With r²SCAN, we obtain for In2Pd2Y in P21/m a width of the energy range where the principal components of Re ε differ in sign of 0.00 eV and a mean imaginary part of the interband dielectric function from 800 to 2500 nm of 28.
With r2SCAN+U, we obtain for TiMnSm2O6 in P21/c a me* of 2.70 mₑ.
Calculations on C8H8CuN10O4 in P21/c with r2SCAN+rVV10 yield an effective density of states in the valence band at 300 K of 1.5e+21 cm⁻³, a ΔE to next VB (same spin) of 0.00 eV and an energy separation between the spin-up and spin-down valence-band maxima of 0.01 eV.
Calculations on Ca5Pd2In in I4/mcm with r²SCAN yield a N(EF) of 0.28 per eV per atom.
With r2SCAN+rVV10, we obtain for ZnCuCl3 in C2/m a me* of 0.41 mₑ.
With r2SCAN+rVV10, we obtain for KAlSb4 in Pnma an average Bader volume of K of 22.8 Å^3, an average Bader volume of Al of 10.2 Å^3 and an average Bader volume of Sb of 41.0 Å^3.
Calculations on Ir6ZrY5 in Immm with r²SCAN yield an ε1 at 633 nm of -6.7 and an imaginary dielectric function ε2(633 nm) of 12.
Calculations on CuSrBa in Pm with r2SCAN+rVV10 yield a distance between nearest copper atoms of 2.42 angstrom, a distance between the nearest strontium and copper atoms of 3.04 angstrom and a distance between the nearest barium and copper atoms of 3.19 angstrom.
With r2SCAN+rVV10, we obtain for CdK2Cs2Sb2 in R-3m an absolute value of eQV_zz/h at the antimony nucleus of 207 MHz and a highest NQR transition frequency for Sb of 62.0 MHz.
With r2SCAN+rVV10 shifted to the HSE06 gap, we obtain for C21H14ClNO in P-1 a n∞ of 1.89, a high-frequency relative permittivity of 3.59, a RI at 589 nm of 1.99, a birefringence in the long-wavelength limit of 0.452, a birefringence Δn at 589 nm of 0.574 and an Abbe number (νd) of 11.
Calculations on Cu3TlTe3 in R-3 with r2SCAN+rVV10 yield a ρλ along the worst axis of 44.8 ×10⁻¹⁶ Ω m².
With r²SCAN, we obtain for half-Heusler SnCoTa a ΔE(VB1–VB2) of 0.00 eV.